DFT results

We ran HISS on substitutional Sn on the In site (SnIn) in MgAuIn in F-43m (1-in-16 replacement) (remark: doubtful) and found that its density of states N(E) averaged over approximately EF ± 0.4 eV is 0.382 states/eV per atom.
We ran r2SCAN on Co₉B₂Si₄ in I-42m and found that its density of states N(E) averaged over approximately EF ± 0.4 eV is 0.451 states/eV per atom, its spin polarization near the Fermi level is -16.73 % and its maximum atom-resolved spin moment is 0.864 Bohr magnetons.
We ran HISS on neutral antisite Zn on the Ga sublattice (ZnGa) in TiAuZnGa in Pmmm (periodic cell with 32 atoms) and found that its density of states N(E) averaged over approximately EF ± 0.4 eV is 0.452 states/eV per atom.
When half-Heusler MgNiSb in F-43m is calculated with BLYP, the density of states N(E) averaged over approximately EF ± 0.4 eV is 0.499 states/eV per atom.
When Rh substituting for Ti in Ti2AlC MAX phase in P63/mmc (1 in 16) is calculated with r²SCAN+D3(BJ)-ATM, the density of states N(E) averaged over approximately EF ± 0.4 eV is 0.444 states/eV per atom.
We ran r²SCAN+rVV10 on neutral antisite Zn on the Cu sublattice (ZnCu) in RuCuZn₂ in C2/m (periodic cell with 36 atoms) and found that its density of states N(E) averaged over approximately EF ± 0.4 eV is 0.530 states/eV per atom.
When Ce₃YRh₄P₄ in C2 is calculated with HSE06, the density of states N(E) averaged over approximately EF ± 0.4 eV is 0.557 states/eV per atom and the YRhP–CeRhP mixing energy (I41md endmembers as reference) is 1.844 meV atom⁻¹.
We ran r²SCAN+rVV10 on Ni substituting for Fe in CaRuFeSi2 in I-4m2 (1 in 5) and found that its density of states N(E) averaged over approximately EF ± 0.4 eV is 0.454 states/eV per atom, its spin polarization near the Fermi level is -20.56 %, its total spin moment ms of the cell is 8.384 Bohr magnetons and its maximum atom-resolved spin moment is 2.322 Bohr magnetons.
We ran r2SCAN on TaWCr₂ in Fm-3m and found that its density of states N(E) averaged over approximately EF ± 0.4 eV is 0.597 states/eV per atom.
When a neutral vanadium monovacancy (v_V) (5-fold site) in V₄C₃ in Cmmm (periodic cell with 28 atoms) is calculated with PBEsol, the density of states N(E) averaged over approximately EF ± 0.4 eV is 0.544 states/eV per atom.
We ran r2SCAN on substitutional Fe on the Co site (FeCo) (next to 2 Cu and 6 Sn) in Co₂AuCu₃Sn₆ in P312 (1-in-6 replacement) (remark: doubtful) and found that its density of states N(E) averaged over approximately EF ± 0.4 eV is 0.436 states/eV per atom, its spin polarization near the Fermi level is 4.00 %, its total spin moment ms of the cell is 1.437 Bohr magnetons and its maximum atom-resolved spin moment is 2.299 Bohr magnetons.
When substitutional Fe on the Rh site (FeRh) (next to 2 Cu, 6 Mg and 6 Rh) in Mg₅Rh₆Cu in C2/m (1-in-12 replacement) is calculated with r2SCAN, the density of states N(E) averaged over approximately EF ± 0.4 eV is 0.650 states/eV per atom, the spin polarization near the Fermi level is -7.01 %, the total spin moment ms of the cell is 4.048 Bohr magnetons and the maximum atom-resolved spin moment is 3.321 Bohr magnetons.
When a Sc substitutional (ScAu) in Au (1-in-27 replacement) is calculated with PBEsol, the density of states N(E) averaged over approximately EF ± 0.4 eV is 0.336 states/eV per atom.
When substitutional Ga on the Sn site (GaSn) (site 2 of 2) in MgSn₃ in I4/mmm (1-in-24 replacement) is calculated with HSE06, the density of states N(E) averaged over approximately EF ± 0.4 eV is 0.438 states/eV per atom.
When TiTa2W5 in I4/mmm is calculated with PBEsol, the density of states N(E) averaged over approximately EF ± 0.4 eV is 0.816 states/eV per atom.
We ran SCAN+rVV10 on a neutral Pt-on-Sc antisite (site 2 of 3) in Sc5PtNi4 in P4/mmm (40-atom cell) and found that its density of states N(E) averaged over approximately EF ± 0.4 eV is 0.602 states/eV per atom.
We ran rVV10 on substitutional P on the Se site (PSe) (site 3 of 4) in TiMo₃Se₈ in Pmm2 (1-in-16 replacement) and found that its density of states N(E) averaged over approximately EF ± 0.4 eV is 0.515 states/eV per atom.
When Mn substituting for Co (site 5 of 7) in Co7Ni2Cu in P3m1 (14.3% Mn) is calculated with HSE06 (remark: doubtful: the cell isn't fully relaxed), the density of states N(E) averaged over approximately EF ± 0.4 eV is 0.395 states/eV per atom, the spin polarization near the Fermi level is -42.15 %, the total spin moment ms of the cell is 17.12 Bohr magnetons and the maximum atom-resolved spin moment is 3.839 Bohr magnetons.
We ran HSEsol on a neutral In-on-Ni antisite in InNiSn in F-43m (24-atom cell) and found that its density of states N(E) averaged over approximately EF ± 0.4 eV is 0.279 states/eV per atom.
We ran SCAN+rVV10 on neutral antisite Y on the Al sublattice (YAl) in Y₃IrPd₂Al₃ in P31m (periodic cell with 27 atoms) and found that its density of states N(E) averaged over approximately EF ± 0.4 eV is 0.674 states/eV per atom.
When AuAg₇ in Fm-3m is calculated with PBEsol, the density of states N(E) averaged over approximately EF ± 0.4 eV is 0.269 states/eV per atom.
When TiTaVNbO₈ in Pmm2 is calculated with AM05, the density of states N(E) averaged over approximately EF ± 0.4 eV is 0.401 states/eV per atom, the spin polarization near the Fermi level is 29.55 % and the maximum atom-resolved spin moment is 1.242 Bohr magnetons.
We ran HSE12s on Ti4MoRu3 in P4/mmm and found that its density of states N(E) averaged over approximately EF ± 0.4 eV is 0.468 states/eV per atom.
When neutral antisite Co on the Ni sublattice (CoNi) (next to 4 Co, 4 Ni and 4 Pt) in CoPt₂Ni₂ in I4mm (periodic cell with 25 atoms) is calculated with EV93, the density of states N(E) averaged over approximately EF ± 0.4 eV is 1.180 states/eV per atom, the spin polarization near the Fermi level is -56.56 %, the total spin moment ms of the cell is 20.58 Bohr magnetons and the maximum atom-resolved spin moment is 1.915 Bohr magnetons.
We ran WC on Sc₃Zn₄Si₂ in P-62m and found that its density of states N(E) averaged over approximately EF ± 0.4 eV is 0.349 states/eV per atom.
We ran r²SCAN+SOC on neutral antisite Si on the Ge sublattice (SiGe) (site 2 of 2) in Ge₂Si₃C₃ in Pm (periodic cell with 32 atoms) and found that its density of states N(E) averaged over approximately EF ± 0.4 eV is 0.143 states/eV per atom.
We ran PBEsol on substitutional Nb on the Ti site (NbTi) in MgTiPd in P4/nmm (1-in-8 replacement) and found that its density of states N(E) averaged over approximately EF ± 0.4 eV is 0.565 states/eV per atom.
When a neutral In monovacancy (VIn) (next to 2 Ag, 6 In and 3 Ni) in NiAg₃In₆ in P3m1 (periodic cell with 30 atoms) is calculated with PBEsol, the density of states N(E) averaged over approximately EF ± 0.4 eV is 0.315 states/eV per atom.
When TiNiPdSiGe in Imm2 is calculated with PBEsol, the density of states N(E) averaged over approximately EF ± 0.4 eV is 0.649 states/eV per atom and the TiNi₂SiGe–TiPd₂SiGe mixing energy (I4mm endmembers as reference) is 22.22 meV atom⁻¹.
When a neutral Ag vacancy in Au5AgGa in P4/mmm (28-atom cell) is calculated with r2SCAN, the density of states N(E) averaged over approximately EF ± 0.4 eV is 0.301 states/eV per atom.
We ran HSE06+D3(BJ) on Mo₃VS₆Se₂ in P3m1 and found that its density of states N(E) averaged over approximately EF ± 0.4 eV is 0.053 states/eV per atom, its spin polarization near the Fermi level is 24.93 % and its maximum atom-resolved spin moment is 1.127 Bohr magnetons.
We ran LDA on substitutional S on the Se site (SSe) (6-fold site) in Y₄Se₃O₂ in C2/m (1-in-9 replacement) and found that its density of states N(E) averaged over approximately EF ± 0.4 eV is 0.324 states/eV per atom.